* interstitial O at the 180° domain wall on (010) in polar orthorhombic (Pca21) Hf0.5Zr0.5O2, wall: locally Pbca with tetragonal pattern reversed and polar layers in register, cation order: alternating planes along c, charge: -2, defect position: (0.5, 0, 1) in nonpolar parent cell, wall area per defect: 53 Å²: r2SCAN+rVV10 (remark: not checked against measurements; the defect partly reverses its neighbours; the defect changes its form as the wall passes; uncorrected for its images' field, which can attract the wall) abs(ΔE) between the two domains 0.001 eV
* La_Hf–V_O complex at the head-to-tail 90° (011) domain wall in orthorhombic Pca21 HfO₂, a twin that exchanges b and c, by the operation (a,c,b), charge +1, defect at (0, 0, 0) and (0.25, -0.25, -0.25) of the non-polar parent's cell, 3-fold O site, one defect per 74 Å² of wall: r2SCAN on r2SCAN+rVV10 geometries (remark: not checked against measurements; the periodic cell distorts the wall's potential step; uncorrected for its images' field, which can attract the wall) abs(ΔE) between the two domains 0.001 eV
* La on the Hf sublattice paired with a missing O atom at the 180° ferroelectric domain wall on (100) in polar orthorhombic (Pca2₁) Hf₀.₅Zr₀.₅O₂, flipped tetragonal pattern, in-register polar layers, cation layers alternate along c, pair at (0, 0, 0) and (-0.25, -0.25, 0.25) of nonpolar parent cell, total charge +1, O site CN 3, DW area 51 Å²/pair: HSE06 on r2SCAN+rVV10 geometries (remark: not checked against measurements; uncorrected for its images' field, which can attract the wall) abs(ΔE) between the two domains 0.010 eV
* O vacancy at the 180° domain boundary on the (100) plane in polar Pca2₁ HfO₂, with the tetragonal pattern reversed and the polar layers in register, charge +1, defect at (0.25, 0.75, 0.25) of the non-polar parent's cell, 3-fold O site, one defect per 51 Å² of wall: PBEsol on r2SCAN+rVV10 geometries (remark: not checked against measurements; uncorrected for its images' field, which can attract the wall) abs(ΔE) between the two domains 0.001 eV